Simulation summary

[r2SCAN] Hf5Co2In4 [Pbam]: Fermi-level DOS projected onto Hf 5d orbitals (per eV per Hf atom) = 0.28, Fermi-level DOS projected onto Co 3d orbitals (per eV per Co atom) = 0.18, Fermi-level DOS projected onto In 5s orbitals (per eV per In atom) = 0.011, Fermi-level DOS projected onto In 5p orbitals (per eV per In atom) = 0.085